Crystal	Space group	System	Method	Remark	⁶⁹Ga isotropic hyperfine coupling [MHz]	Axial hyperfine coupling constant b of ⁶⁹Ga (with A∥ = a + 2b) [MHz]
wurtzite GaN	P63mc	interstitial Fe, charge +1, spin 3/2, about C3v symmetry, nucleus: Ga with 4 N at 1.94 to 1.95 Å, 3.83 Å from the atom with the most spin, mean of 3 alike	r²SCAN on HSE06 geometries	the isotropic part lacks core polarization; in a test radical the isotropic part was over 25% off the all-electron value	-0.92	0.35